Simulation summary

An ordered monolayer of the alcohol C10H5F17O (R-OH → RO* + ½ H2, R = 1H,1H,2H,2H-perfluorodecyl) on clean (100) facet of TiN (3.2 molecules per nm², 2 per cell) was studied in optB88-vdW on rev-vdW-DF2 geometries (remark: not checked against measurements; noisy by about 0.05 eV), where its bare-substrate work function equals 3.19 eV.

An ordered monolayer of C6H6O (R-OH → RO* + ½ H2, R = phenyl) on adsorbate-free Pt(111) surface (5 molecules per nm², 2 per cell) was studied in optB88-vdW on rev-vdW-DF2 geometries (remark: not checked against measurements; noisy by about 0.05 eV), where its bare-substrate work function equals 6.00 eV.

Within r2SCAN+rVV10 on rev-vdW-DF2 geometries, an ordered monolayer of the thiol C11H25NS (R-SH → RS* + ½ H2, R = 11-aminoundecyl) on bare Ag(111) (5.56 molecules per nm², 2 per cell) (remark: not checked against measurements) is found to have a bare-substrate work function of 4.53 eV.

Within BEEF-vdW on rev-vdW-DF2 geometries, an ordered monolayer of the amine C18H39N (R-NH2 → RNH2*, R = octadecyl) on adsorbate-free Ti(0001) surface (4.49 molecules per nm², 1 per cell) (remark: not checked against measurements; r2SCAN+rVV10's magnetism here may be an artefact) is found to have a bare-substrate work function of 4.53 eV.

Within optB88-vdW on rev-vdW-DF2 geometries, an ordered monolayer of the carboxylic acid C13H23F3O2 (R-COOH → RCOO* + ½ H2, R = 12,12,12-trifluorododecyl) on adsorbate-free Co(0001) surface (4.76 molecules per nm², 1 per cell) (remark: not checked against measurements; noisy by about 0.05 eV) is found to have a bare-substrate work function of 5.24 eV.

Within BEEF-vdW on rev-vdW-DF2 geometries, an ordered monolayer of the sulfonic acid C6H6O3S (R-SO3H → RSO3* + ½ H2, R = phenyl) on bare Al(111) (4.15 molecules per nm², 2 per cell) (remark: not checked against measurements) is found to have a bare-substrate work function of 4.27 eV.

An ordered monolayer of the sulfonic acid C12H26O3S (R-SO3H → RSO3* + ½ H2, R = dodecyl) on adsorbate-free Ir(111) surface (4.49 molecules per nm², 2 per cell) was studied in rev-vdW-DF2 (remark: not checked against measurements), where its bare-substrate work function equals 5.78 eV.

Within rev-vdW-DF2, an ordered monolayer of the thiol C8H18S (R-SH → RS* + ½ H2, R = octyl) on clean β-Mo2N-structure W2N(001), tetragonal phase (3.64 molecules per nm², 2 per cell) (remark: not checked against measurements) is found to have a bare-substrate work function of 4.23 eV.

Within optB88-vdW on rev-vdW-DF2 geometries, an ordered monolayer of the thiol C4H10S (R-SH → RS* + ½ H2, R = butyl) on clean (100) facet of ZrN (3.82 molecules per nm², 2 per cell) (remark: not checked against measurements; noisy by about 0.05 eV) is found to have a bare-substrate work function of 2.71 eV.

An ordered monolayer of the thiol C6H5F9S (R-SH → RS* + ½ H2, R = 1H,1H,2H,2H-perfluorohexyl) on bare Au(111) (2.75 molecules per nm², 1 per cell) was studied in optB88-vdW on rev-vdW-DF2 geometries (remark: not checked against measurements; noisy by about 0.05 eV; without the herringbone reconstruction), where its bare-substrate work function equals 5.49 eV.

Within rev-vdW-DF2, an ordered monolayer of the amine C6H7N (R-NH2 → RNH2*, R = phenyl) on clean (110) facet of RuO2 (2.55 molecules per nm², 1 per cell) (remark: not checked against measurements; r2SCAN+rVV10's magnetism here may be an artefact) is found to have a bare-substrate work function of 5.68 eV.